DFT results

* Cl substituting for Si at the coincidence interface of Si-terminated NiSi2(111) with O-terminated α-quartz SiO2(0001), substituting for Si 0.7 Å from the interface plane, one solute atom per 0.88 nm², matched at 7:4 surface cells, rotated by 19.1°, SiO2 strained by 2.4% and 2.4%: r2SCAN meta-GGA (remark: not checked against measurements; an idealized interface, with no sites tried inside the SiO2; the partner has distorted; the solute relaxes over 1 Å off that site) impurity segregation energy with respect to a substitutional lattice site in bulk NiSi2 (negative if bound) -2.93 eV
* Sb substituting for Si at the metastable form of the coincidence interface of Si-terminated NiSi2(111) with N-terminated TiN(111), one solute per 0.88 nm² of interface, lattice-matched at 7:12 surface cells with a 10.9° twist, mismatch strain of -2.8% and -2.8% taken up by TiN: r2SCAN meta-GGA (remark: not checked against measurements; an idealized interface, with no sites tried inside the TiN; the clean interface may be only metastable) lowest segregation energy, referenced to a substitutional site in bulk NiSi2 (negative values favour segregation) -1.32 eV
* As substituting for Si at the coincidence interface of Si-terminated NiSi2(111) with Ta-terminated WC-type TaN(0001), one solute atom per 0.88 nm², matched at 7:12 surface cells, rotated by 10.9°, TaN strained by -1% and -1%: DFT (PBEsol) (remark: not checked against measurements; an idealized interface, with no sites tried inside the TaN) lowest segregation energy, referenced to a substitutional site in bulk NiSi2 (negative values favour segregation) -0.36 eV